Calculated properties

1. GaInYLa in P4mm: GGA-PBEsol electronic density of states near the Fermi level (within about 0.2 eV) 0.628 states/eV per atom, mean Fermi velocity ⟨v$_{F}$⟩ 3.459 10⁵ m/s, G$_{VRH}$ 28.70 GPa, VRH-averaged elastic modulus E 74.55 GPa, c$_{11}$ 78.98 GPa, c$_{12}$ 51.68 GPa